First-principles data

Compound & Symmetry & System & Theory & Remark & Surface energy [J/m2] & experiment \\
\hline
rock-salt YN & - & (110)-oriented surface, 6.9 Å film & LDA & doubtful: it includes the strain energy of another functional's geometry & 2.27 & - \\
ordered Cd$_{0.5}$Zn$_{0.5}$O & Pmc2$_{1}$, no. 26 & (010)-oriented surface, 12.0 Å film & LDA & doubtful: it includes the strain energy of another functional's geometry & 1.11 & - \\
CaAl2Si2 & P-3m1 & (11-20) surface, 8.3 Å film & PBE & - & 0.86 & - \\
Mo$_{2}$N & R-3m, no. 166 & (10-11)-oriented surface, 9.8 Å film & LDA & - & 2.80 & - \\
Fe2NiNO & I4mm & (110) surface, 7.9 Å film & PBE & - & 0.84 & - \\
TiMo2Si6 & C222 & (001) surface, 19.5 Å film & r2SCAN & - & 2.17 & - \\
Pt$_{2}$Si$_{3}$ & P6$_{3}$/mmc, no. 194 & (0001)-oriented surface, 12.1 Å film & PET-OMat-S (machine-learned potential) & - & 1.05 & - \\
zinc-blende InAs & - & (110)-oriented surface, 17.2 Å film & AM05 & doubtful: it includes the strain energy of another functional's geometry & 0.47 & surface energy = 0.43 J/m² (single crystal, (110) face, indentation) \\
ordered Ge$_{0.5}$Si$_{0.5}$O$_{2}$ & I4$_{1}$md, no. 109 & (110)-oriented surface, 4.3 Å film & SCAN & doubtful: it includes the strain energy of another functional's geometry & 1.22 & - \\
ordered NiSi$_{0.5}$Ge$_{0.5}$ & Pmc2$_{1}$, no. 26 & (010)-oriented surface, 5.7 Å film & PBEsol & - & 2.22 & - \\
ZrGeO$_{4}$ & I4$_{1}$/a, no. 88 & (001)-oriented surface, 7.9 Å film & PET-OMat-S+D3(BJ) (machine-learned potential) & - & 1.21 & - \\
TiAl & P-6m2, no. 187 & (11-20)-oriented surface, 10.0 Å film & MACE-MPA-0 (machine-learned potential) & - & 1.56 & - \\
CsGeBr2Cl & Cm & (010) surface, 8.0 Å film & rSCAN & doubtful: it includes the strain energy of another functional's geometry & 0.08 & - \\
HfGeO$_{4}$ & Cmmm, no. 65 & (100)-oriented surface, 9.8 Å film & PET-OMat-S (machine-learned potential) & - & 0.91 & - \\
AuCuSnBi & P3m1, no. 156 & (11-20)-oriented surface, 8.9 Å film & PBEsol & doubtful: it includes the strain energy of another functional's geometry & 0.71 & - \\
Mn2SiGe & P21 & (100) surface, 13.7 Å film & PBE & doubtful: it includes the strain energy of another functional's geometry & 1.45 & - \\
MnCo$_{3}$ & Pmmm, no. 47 & (110)-oriented surface, 4.0 Å film & MEAM (force field) & doubtful: the cells may differ in a second way, such as a distortion that only some of them made, so their differences needn't come from the stated change & 1.85 & - \\
ordered W$_{0.5}$Mo$_{0.5}$N & Pmm2, no. 25 & (110)-oriented surface, 9.1 Å film & r2SCAN & - & 1.82 & - \\
ordered CdSe$_{0.5}$Te$_{0.5}$ & P3m1, no. 156 & (11-20)-oriented surface, 8.9 Å film & PET-OMAD-S (machine-learned potential) & - & 0.23 & - \\
TiSi & Cmmm & (100) surface, 10.9 Å film & PBE & - & 1.58 & - \\
Rb2S3 & Cmc21 & (100) surface, 3.7 Å film & PBEsol & - & 0.27 & - \\
Sc$_{5}$GaN$_{6}$ & C2/m, no. 12 & (100)-oriented surface, 20.3 Å film & PET-MAD-S 1.6+D3(BJ) (machine-learned potential) & - & 1.68 & - \\
Cu3Al2 & C2/m & (100) surface, 3.5 Å film & PBEsol & - & 1.64 & - \\
W2Ni & I4/mmm & (110) surface, 9.0 Å film & RPBE & - & 2.53 & - \\
WTi$_{5}$C$_{6}$ & C2/m, no. 12 & (100)-oriented surface, 19.2 Å film & r2SCAN & - & 1.77 & - \\
SnSi2O6 & C2/c & (001) surface, 10.2 Å film & PET-OMat-S (machine-learned potential) & - & 1.57 & - \\
MnCoSn2 & Fm-3m & (110) surface, 8.9 Å film & PBEsol & not the ground state & 0.45 & - \\
L12 YIn$_{3}$ & - & (111)-oriented surface, 5.3 Å film & PET-OMAD-S (machine-learned potential) & - & 0.84 & - \\
orthorhombic LaScO3 & Pnma & (001) surface, 11.3 Å film & PET-OMat-S+D3(BJ) (machine-learned potential) & - & 1.43 & - \\
CoCdAs & P4/nmm, no. 129 & (100)-oriented surface, 8.0 Å film & PBEsol & - & 0.71 & - \\
delta-AuSn & - & (10-10)-oriented surface, 11.5 Å film & PET-OMAD-S (machine-learned potential) & - & 0.67 & - \\
zinc-blende CdSe & F-43m, no. 216 & (110)-oriented surface, 10.9 Å film & PET-OMat-S (machine-learned potential) & - & 0.27 & - \\